First-principles data

La3Ni2Cu3C [Cmcm], spin polarisation off; r²SCAN; density 7.22 g/cm³; cohesive energy 4.59 eV/atom; states at Fermi level 0.482 per eV per atom
Ag2GeS3 [P2_12_12_1]; r2SCAN+rVV10; density 5.01 g/cm³; energy above competing phases 40 meV/atom; cohesive energy 3.51 eV/atom [experiment: Ag2GeS3 (orthorhombic, Cmc21): density = 4.82 g/cm³ (experimental)]
LaNbSi3 [P6_3/mmc]; r²SCAN; density 5.37 g/cm³; energy above competing phases 7 meV/atom; cohesive energy 5.55 eV/atom; states at Fermi level 0.51 per eV per atom
Re [Fm-3m]; r²SCAN; density 20.96 g/cm³; cohesive energy 7.48 eV/atom; states at Fermi level 0.769 per eV per atom [experiment: Re (P63/mmc): density = 21.03 g/cm³ (293 K), cohesive energy = 774 kJ/mol (0 K)]